Calculated properties

formula, case, method, remark, minimum Ga–O bond length [Å], largest bond length d(Ga–O) [Å], surface–adsorbate Ga–N bond length [Å]
amorphous InGaZnO₄ bearing 6.9 OH groups per square nanometer, "surface Ga atom (bonded to 3 O, and to N of the adsorbate; 1.1 Å below the adsorbate-free surface's top heavy atom) beside the adsorbed product of the step O-Hf(NEtMe)3* + H2O → O-Hf(NEtMe)2(OH)* + HNEtMe (earlier: Hf(NEtMe)4 binds at O-H and loses NEtMe as HNEtMe), adsorbed at a surface density of 0.86 × 10¹⁴ per cm²", r²SCAN+rVV10, "one small patch, and a learned potential made the glass; the surface is metastable, as it has a lower form; the product may have lower forms", 1.84, 1.87, 1.95